Computed values

Calculations on the reaction [C5H15N2Si]* + Hf(NMe2)4 → NMe2* + [C5H15N2Si]Hf(NMe2)3* (Hf(NMe2)4 = tetrakis(dimethylamido)hafnium) at a full inhibitor layer of tris(dimethylamino)(methyl)silane (bound by SiMe(NMe2)3 → SiC5H15N2* + C2H6N*; 1.3 per nm²) on clean W(110) surface (1.48 nm² cell, gas at 10 Pa) with transition-state theory on optB88-vdW//r2SCAN+rVV10 (remark: not checked against measurements; from a constrained structure, not a true saddle; the final products' energy is unknown; with estimated vibrations) yield a log10 of the net rate per site in s⁻¹, ignoring competing reactions (150 °C) of -39.9, a log10 of the net rate per site in s⁻¹, ignoring competing reactions (250 °C) of -33.5 and a log10 of the net rate per site in s⁻¹, ignoring competing reactions (350 °C) of -29.2.
With transition-state theory on optB88-vdW//r2SCAN+rVV10, we obtain for the reaction O-[C5H13O2Si]* + MoO2Cl2 → O-MoOCl2(O[C5H13O2Si])* at a full inhibitor layer of trimethoxy(propyl)silane (bound by Si(nPr)(OMe)3 + H* → SiC5H13O2* + CH4O; 2.0 per nm²), less one molecule per cell, on amorphous WO3 with 4.1 × 10¹⁴ OH/cm² (model of W native oxide) (1.46 nm² cell, gas at 10 Pa) (remark: not checked against measurements; from a constrained structure, not a true saddle; one patch of a glass that a learned potential made; the product can fall back, so it assumes a further step that takes 1 s; with estimated vibrations) a log10 of the net rate per site in s⁻¹, ignoring competing reactions (250 °C) of -12.3, a log10 of the net rate per site in s⁻¹, ignoring competing reactions (400 °C) of -12.7 and a log10 of the net rate per site in s⁻¹, ignoring competing reactions (550 °C) of -12.9.
Calculations on the reaction [C4H9S]* + MoO2Cl2 → Cl* + [C4H9S]MoO2Cl at a full inhibitor layer of butanethiol (bound by BuSH → C4H9S* + ½ H2; 7.0 per nm²) on clean Rh(111) surface (0.99 nm² cell, gas at 10 Pa) with transition-state theory on rev-vdW-DF2//r2SCAN+rVV10 (remark: not checked against measurements; a lower path may exist; an inhibitor lifts off the surface, over an unknown barrier; from a constrained structure, not a true saddle; includes a rearrangement of the surface; its electronic state is in doubt; r2SCAN+rVV10's magnetism here may be an artefact; the final products' energy is unknown; with estimated vibrations) yield a log10 of the net rate per site in s⁻¹, ignoring competing reactions (250 °C) of -46.2, a log10 of the net rate per site in s⁻¹, ignoring competing reactions (400 °C) of -36.0 and a log10 of the net rate per site in s⁻¹, ignoring competing reactions (550 °C) of -29.4.
Calculations on the reaction C2H3O2* + H2 → AcOH + H* at a full inhibitor layer of acetic acid (bound by AcOH → C2H3O2* + H*; 3.2 per nm²) on bare TiSi2(001) in the C54 phase (1.57 nm² cell, gas at 10 Pa) with transition-state theory on r2SCAN+rVV10 (remark: this method missed its lab check on layers' densities and losses; other bonds change too; the loss may only thin the layer; the saddle covers only part of the step; the slab has a lower form) yield a log10 of the net rate per site in s⁻¹, ignoring competing reactions (150 °C) of -10.7, a log10 of the net rate per site in s⁻¹, ignoring competing reactions (250 °C) of -6.9, a log10 of the net rate per site in s⁻¹, ignoring competing reactions (350 °C) of -4.4 and a log10 of the net rate per site in s⁻¹, ignoring competing reactions (450 °C) of -3.0.
With transition-state theory on optB88-vdW//r2SCAN+rVV10, we obtain for the reaction MoCl5 → MoCl4* + Cl* on hydroxylated monoclinic HfO2(-111), with 2.3 terminal OH and 2.3 bridging OH per nm² (1.31 nm² cell, gas at 10 Pa) (remark: r2SCAN+rVV10 missed its lab check on sticking probabilities; a higher saddle may lie on the way; an unconfirmed saddle; from a constrained structure, not a true saddle; includes a rearrangement of the surface; other bonds change too; the product can fall back, so it assumes a further step that takes 1 s; the saddle covers only part of the step; the saddle may be that of another motion) a log10 of the net rate per site in s⁻¹, ignoring competing reactions (150 °C) of 3.8, a log10 of the net rate per site in s⁻¹, ignoring competing reactions (250 °C) of 3.1, a log10 of the net rate per site in s⁻¹, ignoring competing reactions (350 °C) of 2.5 and a log10 of the net rate per site in s⁻¹, ignoring competing reactions (450 °C) of 2.1.
Calculations on the reaction WF5* + H2 → WHF4* + HF on Cu2O(100) terminated by 5.6 bridging OH per nm² (native Cu oxide model) with the chemisorbed product of WF6 at O-H*, namely O-WF5*, after HF is eliminated (1.43 nm² cell, gas at 10 Pa) with transition-state theory on rev-vdW-DF2//r2SCAN+rVV10 (remark: not checked against measurements; the path was followed in a higher electronic state) yield a log10 of the net rate per site in s⁻¹, ignoring competing reactions (150 °C) of -16.5, a log10 of the net rate per site in s⁻¹, ignoring competing reactions (250 °C) of -12.9, a log10 of the net rate per site in s⁻¹, ignoring competing reactions (350 °C) of -10.5 and a log10 of the net rate per site in s⁻¹, ignoring competing reactions (450 °C) of -8.8.
Calculations on the reaction Ru(tmm)(CO)3 → Ru(tmm)(CO)2* + CO* (Ru(tmm)(CO)3 = tricarbonyl(trimethylenemethane)ruthenium) at a full inhibitor layer of pyridine (bound by pyridine → C5H4N* + ½ H2; 4.2 per nm²), less one molecule per cell, on clean Pt(111) surface (1.67 nm² cell, gas at 10 Pa) with transition-state theory on r2SCAN+rVV10 (remark: not checked against measurements; from a constrained structure, not a true saddle; the inhibitors move aside, over an unknown barrier; the product can fall back, so it assumes a further step that takes 1 s; the top may be a constrained point on the way into the layer; with estimated vibrations) yield a log10 of the net rate per site in s⁻¹, ignoring competing reactions (150 °C) of 0.1, a log10 of the net rate per site in s⁻¹, ignoring competing reactions (250 °C) of -0.5 and a log10 of the net rate per site in s⁻¹, ignoring competing reactions (350 °C) of -2.2.
With transition-state theory on rev-vdW-DF2//r2SCAN+rVV10, we obtain for the reaction Si(nPr)(OMe)3 → Si(nPr)(OMe)2* + OMe* (with one of the surface's OH pulled off it and onto the Si; Si(nPr)(OMe)3 = trimethoxy(propyl)silane) on hydroxylated ZrO2(-111) in the monoclinic phase, with 4.5 bridging OH/nm² (1.33 nm² cell, gas at 10 Pa) (remark: this method missed its lab check on sticking probabilities; a higher saddle may lie on the way; includes a rearrangement of the surface; the product can fall back, so it assumes a further step that takes 1 s; with estimated vibrations) a log10 of the net rate per site in s⁻¹, ignoring competing reactions (150 °C) of -4.0, a log10 of the net rate per site in s⁻¹, ignoring competing reactions (250 °C) of -5.9, a log10 of the net rate per site in s⁻¹, ignoring competing reactions (350 °C) of -8.1 and a log10 of the net rate per site in s⁻¹, ignoring competing reactions (450 °C) of -9.7.